{"compound": "Al-Ca compound Al₂Ca", "space_group": "#227", "system": "Cl_Ca defect", "method": "DFT-r2SCAN", "remark": "not checked against measurements", "formation energy relative to the most stable Cl site in the extreme Al-rich limit, where a native defect has zero formation energy [eV]": 0.00, "formation energy relative to the most stable Cl site in the extreme Ca-rich limit, where a native defect has zero formation energy [eV]": 2.68, "ΔEf relative to the most stable Cl site (midpoint chemical potentials) [eV]": 0.97}
{"compound": "oxidation of the Ge–Si bond in GeH₂(SiH₃)-SiH₃ (a cluster model of SiGe) by aqueous H₂O₂ in the presence of HF", "system": "3 further explicit waters, etchant at 1 mol/L, its parts already together, one-step oxidation", "method": "r2SCAN-D4/SMD//B3LYP-D4", "remark": "this method missed its lab check; ωB97M-V's barriers for Ge and SiGe are far above those from measured etch rates", "free energy of activation ΔG_act (25 °C, max. rise from reactants or any prior minimum) [kJ mol⁻¹]": 86.3, "per-bond log10 TST rate (rate in s⁻¹) for 1 M preassociated etchant at T = 25 °C": -2.3}
{"compound": "isolated system of one neutral silicon atom and one neutral osmium atom", "system": "lowest electronic state found, relative to the separate atoms", "method": "scalar-relativistic r2SCAN", "remark": "not checked against measurements; lacks spin-orbit coupling, which matters here", "interaction energy at a separation of 1.5 Å [eV]": 7.811, "interaction energy at a separation of 1.6 Å [eV]": 2.773, "interaction energy at a separation of 1.8 Å [eV]": -2.563, "interaction energy at a separation of 2 Å [eV]": -4.360}
{"compound": "the reaction Ru(CH3C(O)CHC(CH2)O)(acac)(CO)2* → Ru(acac)(CO)2* + CH3C(O)CHC(CH2)O* on Ru(10-15)", "system": "acac: acetylacetonate", "method": "harmonic transition-state theory on r2SCAN+rVV10//rev-vdW-DF2", "remark": "the same calculation in rev-vdW-DF2 missed its lab check on barriers; the barrier may be far too high, as the path may not begin at the reactant's lowest pose", "base-10 logarithm of the forward reaction rate constant in s⁻¹ at 200 °C": 7.0, "base-10 logarithm of the forward reaction rate constant in s⁻¹ at 300 °C": 8.1, "base-10 logarithm of the forward reaction rate constant in s⁻¹ at 400 °C": 8.8, "common logarithm of the rate constant of the back reaction in s⁻¹ per site, at 300 °C and unit coverages": -1.3}
{"compound": "β-Ga₂O₃", "space_group": "#12", "system": "Bi_Ga defect, charge +2, on the Ga site with 6 O at 1.94 to 2.07 Å, atom: Ga with 6 O at 1.90 to 2.16 Å, 3.2 Å from the defect", "method": "r2SCAN ΔSCF", "remark": "such values missed their lab check, which had only other elements", "Ga 2p XPS chemical shift vs. the equivalent site in the defect-free crystal [eV]": 0.87, "Ga 2p core-level binding energy shift relative to the average over Ga sites in the perfect crystal [eV]": 0.83, "initial-state contribution to the Ga 2p core-level shift relative to the same site in the perfect crystal [eV]": 0.90, "screening contribution to the Ga 2p binding-energy shift with respect to the corresponding site in the pristine crystal [eV]": -0.03}
{"compound": "amorphous SiO₂ with a surface OH density of 4.1 nm⁻²", "system": "etch step (*O)2SiCl2 + HF(g) → (*O)SiCl2F + *OH (HF breaking the Si-O back bond; once the site has reacted with 1 HCl), at the Si that starts bonded to O at 1.60, O at 1.61, Cl at 2.02 and Cl at 2.04 Å, whose 1.61 Å bond breaks, 1.45 nm² cell", "method": "RPBE//r2SCAN+rVV10", "remark": "r2SCAN+rVV10 missed its lab check on barriers; one patch of a glass that a learned potential made; one site of one small amorphous model; the surface is metastable, as it has a lower form", "E(TS) − E(adsorbed reactants) [eV]": 1.52, "barrier height relative to the separated reactants [eV]": 1.23, "reverse barrier [eV]": 1.81}
{"compound": "hydroxylated m-ZrO₂(1̄11) slab carrying 4.5 bridging OH per nm²", "system": "reaction RuCpEt(CO)2 → Ru(C5H5)Et(CO)* + CO (RuCpEt(CO)2 = dicarbonyl(cyclopentadienyl)(ethyl)ruthenium), 1.33 nm² cell", "method": "rev-vdW-DF2//r2SCAN+rVV10", "remark": "r2SCAN+rVV10 missed its lab check on barriers", "ETS − EIS, with the adsorbed state as initial state (IS) [eV]": 1.91, "TS energy relative to separated reactants [eV]": 1.20}
{"compound": "isolated system of one neutral beryllium atom and one neutral bromine atom", "system": "lowest electronic state found, head-on collision, by centre-of-mass energy", "method": "scalar-relativistic Hartree-Fock", "remark": "not checked against measurements", "r_min at 1 eV [angstrom]": 1.473, "r_min at 3 eV [angstrom]": 1.400, "r_min at 10 eV [angstrom]": 1.245, "r_min at 30 eV [angstrom]": 1.031, "r_min at 100 eV [angstrom]": 0.743, "r_min at 300 eV [angstrom]": 0.521}
{"compound": "otherwise passivated Si(001)-(2×1):H surface", "system": "reaction Al(CH3)3(g) → Al(CH3)2* + CH3* (dissociative adsorption) at the two atoms of one dimer (bare Si and bare Si), 2.36 nm² cell", "method": "HSE06-D3(BJ)//r2SCAN+rVV10 with a ωB97M-V cluster correction", "remark": "not checked against measurements", "E_ads before reaction (negative = bound) [eV]": -0.84, "E_rxn of the product vs. separated reactants [eV]": -2.75}
{"compound": "bare NiAl(110)", "system": "surface Ni atom (bonded to 6 Al and 4 Ni, and to C of the adsorbate; 0.1 Å below the adsorbate-free surface's top heavy atom) beside intact adsorbed COS, coverage 1.08 per nm²", "method": "r2SCAN+rVV10", "remark": "at best metastable, as a reacted form is lower", "minimum Ni–Al bond length [angstrom]": 2.41, "maximum Ni–Al bond length [angstrom]": 2.63, "shortest Ni–Ni bond length [angstrom]": 2.78, "Ni-Ni bond length (max) [angstrom]": 2.90, "Ni–C bond length to the adsorbate [angstrom]": 1.89}
{"compound": "Ag", "space_group": "Fm-3m", "method": "PBEsol + non-self-consistent spin-orbit coupling on rescaled r2SCAN geometries", "Fermi-level density of states D(EF) of the bulk crystal [states/(eV atom)]": 0.263}
{"compound": "isolated system of one neutral aluminum atom and one neutral cesium atom", "system": "lowest electronic state found, head-on collision, by centre-of-mass energy", "method": "scalar-relativistic LDA", "remark": "not checked against measurements", "r_min at 1000 eV [angstrom]": 0.552, "r_min at 3000 eV [angstrom]": 0.370}
{"compound": "Cu", "space_group": "#225", "system": "step running along the [11̄2] direction on the (110) facet, unreconstructed, one layer high, from the vicinal (7 5 -1) surface with terraces 6.2 Å wide", "method": "LDA on rescaled PBEsol geometries", "remark": "rough, as it depends on the slab's thickness; such dipoles came out smaller than the few measured ones", "step-edge dipole p_step per unit cell along the step (positive if the work function drops) [D]": 0.024}
{"compound": "monoclinic HfO₂", "space_group": "#14", "system": "V_Hf defect, charge -3, spin 1/2, about C1 symmetry, nucleus: Hf with 7 O at 2.03 to 2.28 Å, 2.05 Å from the atom with the most spin", "method": "DFT-HSE06", "remark": "this charge is never the stable one; the isotropic part lacks core polarization", "isotropic hyperfine coupling constant of ¹⁷⁷Hf [MHz]": -20.9, "axial hyperfine constant b of hafnium-177 with A∥ = a + 2b [MHz]": 1.35}
{"compound": "the aqueous cleavage of the Ti-O bond of TiF3-OTi(OH)3 (a cluster model of TiO2) by HF with H3O⁺", "system": "3 further explicit waters, etchant at 1 mol/L, its parts already together, a path on which the metal first binds the new group", "method": "ωB97M-V/C-PCM//B3LYP-D4", "remark": "this method missed its lab check; the metal has fewer neighbors than in many solids, so may react far more easily than its film; the metal may hold too few waters; ωB97M-V's barriers on metals are below measured ones; forms with a further bridge, which can be much lower, were left out", "free energy of activation ΔG_act (25 °C, max. rise from reactants or any prior minimum) [kJ mol⁻¹]": 44.4, "per-bond log10 TST rate (rate in s⁻¹) for 1 M preassociated etchant at T = 25 °C": 5.0}
{"compound": "perovskite SrTiO3 with 1 Mg for Sr in 8 formula units", "system": "stress-free, space group Amm2", "method": "r2SCAN+rVV10", "remark": "not checked against measurements", "ECN of Mg": 5, "Δr_max(Mg) from the ideal site [angstrom]": 0.99, "⟨Ti–X⟩ bond length [angstrom]": 1.937, "shortest nearest-neighbour bond length at Ti sites [angstrom]": 1.833, "ECN of Ti": 5.5, "Δr_max(Ti) from the ideal site [angstrom]": 0.21}
{"compound": "AlF₂(C₂H₄)⁻ formation by electron attachment to gas-phase AlF₃(C₂H₄) with loss of a neutral fluorine atom", "method": "ωB97M-V//ωB97X-D3(BJ)", "remark": "not checked against measurements", "minimum energy thermochemically required for the reaction at 0 K [eV]": 4.41}
{"compound": "Mo(110)-(2×1)-O (θ = 1/2, 3-fold hollow sites)", "system": "N atom (bonded to O and N, and to 2 Mo of the surface) of intact adsorbed N2O, coverage 0.89 per nm²", "method": "r2SCAN on r2SCAN+rVV10 geometries", "remark": "at best metastable, as a reacted form is lower", "Bader charge on N in the ground state [e]": -0.16, "Bader charge of N with the core hole (hole charge included) [e]": -0.46, "adsorbate Bader electron gain in the core-hole state (overstates charge transfer)": 0.94}
{"compound": "Zr₂InC MAX phase", "system": "r2SCAN structure", "method": "LAK", "vF (Fermi-surface average) [×10⁵ m/s]": 6.72}
{"compound": "Y₅Ge₃ (yttrium germanide)", "space_group": "#193", "system": "r2SCAN structure", "method": "r2SCAN + Boltzmann transport with a constant mean free path", "remark": "this method missed its lab check", "ordinary Hall effect (OHE) coefficient in a weak a-axis magnetic field at 295 K (negative for electrons) [×10⁻¹⁰ m³/C]": -13.8, "normal Hall coefficient at 295 K in a weak magnetic field parallel to c (negative for n-type conduction) [×10⁻¹⁰ m³/C]": -22.0, "ordinary ⟨RH⟩ (295 K, B → 0, orientation average) [×10⁻¹⁰ m³/C]": -16.5}
{"compound": "gas-phase reaction GeCl3(NMe2) → GeCl3 + NMe2", "method": "r2SCAN-D4//PBE0-D3(BJ)", "remark": "not checked against measurements", "bond dissociation energy at 298 K (as an enthalpy) [kJ mol⁻¹]": 268.7}
{"compound": "ferroelectric ZrO₂ (space group Pca2_1) doped with yttrium at 12.5% of the cation sites in clusters of neighboring atoms and compensated by vacancies at 3.12% of the oxygen sites", "system": "stress-free, Zr28Y4O62 cell, single domain, axis 1 the long one and 3 along the polarization as counted from fluorite", "method": "r2SCAN+rVV10", "remark": "not checked against measurements; the polar phase is strongly distorted", "e33 [C/m²]": -0.19, "e31 [C/m²]": -0.26, "e32 [C/m²]": -0.98, "e15 [C/m²]": 0.18, "e24 [C/m²]": 0.86}
{"compound": "the aqueous cleavage of the Si-O bond of Si(OH)2-O in the ring Si(OH)2O(Si(OH)2O)2 (a cluster model of strained SiO2) by HF with H3O⁺", "system": "3 further explicit waters, etchant at 1 mol/L, its parts already together, associative path", "method": "ωB97M-V/SMD//B3LYP-D4", "remark": "this method missed its lab check; the change with temperature is unreliable", "free energy of activation ΔG_act (80 °C, max. rise from reactants or any prior minimum) [kJ mol⁻¹]": 61.7, "per-bond log10 TST rate (rate in s⁻¹) for 1 M preassociated etchant at T = 80 °C": 3.7}
{"compound": "bare Co(0001) versus amorphous HfO2 with 6.7 OH per nm²", "system": "initial uptake of tetrakis(dimethylamido)hafnium after the inhibitor (dimethylamino)trimethylsilane (100 Pa; a full layer wherever it stays), precursor at 10 Pa", "method": "transition-state theory on optB88-vdW//r2SCAN+rVV10 (no better than guessing on published processes)", "remark": "r2SCAN+rVV10 missed its lab check on sticking probabilities; first steps on ideal surfaces, not a film's selectivity; one patch of a glass that a learned potential made; the limits are for a further step that takes 1 s or no time; this approach missed its lab check on selectivity; uptake on Co(0001) may be too high; uptake on HfO2 is rough", "lower limit of log10 of the uptake-rate ratio Co(0001)/HfO₂ at 150 °C": -8.5, "upper estimate of log10 of the uptake rate on Co(0001) relative to HfO₂ at 150 °C": 4.4}
{"compound": "Al", "space_group": "#225", "system": "neutral V_Al defect", "method": "PBEsol on rescaled r2SCAN geometries", "remark": "not checked against measurements", "formation energy [eV]": 0.73, "experiment": "Al (fcc, Fm-3m): vacancy formation energy = 0.67 eV (weighted average of published experiments)"}
{"compound": "isolated system of one neutral iron atom and one neutral bromine atom", "system": "lowest electronic state found, positive if the Br end is positive", "method": "scalar-relativistic r2SCAN", "dipole at 0.6 Å internuclear separation [D]": 2.69, "dipole at 0.7 Å internuclear separation [D]": 1.54, "dipole at 0.8 Å internuclear separation [D]": 0.30, "dipole at 0.9 Å internuclear separation [D]": -0.17, "dipole at 1 Å internuclear separation [D]": 0.99, "dipole at 1.1 Å internuclear separation [D]": 0.07}
{"compound": "In-Ga-Zn oxide (amorphous, 4:1:1 metal atomic ratio)", "system": "O atom (bonded to 4 In; to 3 In without the defect; 2.47 Å from the defect) at an O vacancy (charge +2; the missing O was bonded to 2 In and 1 Ga; nearest metals In at 2.1 Å, In at 2.2 Å, Ga at 2.2 Å, In at 3.2 Å and In at 3.9 Å)", "method": "LAK on r2SCAN geometries", "remark": "such values missed their lab check; a learned potential made the glass", "¹⁷O NMR quadrupolar coupling parameter C_Q [MHz]": 2.70}
{"compound": "B substituting for Si at the coincidence interface of B20 CoSi(001) with Ta-terminated WC-type TaN(0001)", "system": "one solute atom per 1.54 nm², matched at 8:21 surface cells, rotated by 0°, TaN strained by -0.5% and -1.5%", "method": "DFT-r2SCAN", "remark": "not checked against measurements; an idealized interface, with no sites tried inside the TaN; the host has moments that may be an artifact; the interface was relaxed in a higher electronic state; the conductor would break within itself first", "energy to move a solute from a substitutional site in bulk CoSi to the CoSi fracture surface (negative if bound) [eV]": -0.27}
{"compound": "bixbyite Sc₂O₃", "system": "S_O defect", "method": "DFT-HSE06", "nearest-neighbour S–O distance, charge state +6 [angstrom]": 1.50, "displacement of S from the lattice site in charge state +6 [angstrom]": 1.79, "nearest-neighbour S–O distance, charge state +4 [angstrom]": 1.60, "displacement of S from the lattice site in charge state +4 [angstrom]": 1.85, "nearest-neighbour S–O distance, charge state +2 [angstrom]": 1.68, "displacement of S from the lattice site in charge state +2 [angstrom]": 0.79}
{"compound": "gaseous dimethyl sulfide (Me2S)", "system": "S atom (bonded to 2 C), isolated molecule", "method": "r2SCAN on r2SCAN+rVV10 geometries", "Bader charge on S in the ground state [e]": 0.01, "Bader charge of S with the core hole (hole charge included) [e]": 0.06}
{"compound": "trigonal Te", "system": "Pᵢ defect", "method": "r2SCAN+rVV10", "nearest-neighbour P–Te distance, charge state +3 [angstrom]": 2.47, "nearest-neighbour P–Te distance, charge state +1 [angstrom]": 2.44, "nearest-neighbour P–Te distance, charge state 0 [angstrom]": 2.43, "nearest-neighbour P–Te distance, charge state -1 [angstrom]": 2.43}
{"compound": "BaZrO₃ in its perovskite form", "system": "(001) film at -2% biaxial strain, space group I4/mcm, pseudocubic axes a ≤ b", "method": "PBEsol on r2SCAN+rVV10 geometries", "remark": "not checked against measurements", "average Born effective charge of O along the a axis [e]": -2.96, "average Z*bb(O) [e]": -2.96, "average Born effective charge of O along the c axis [e]": -2.91}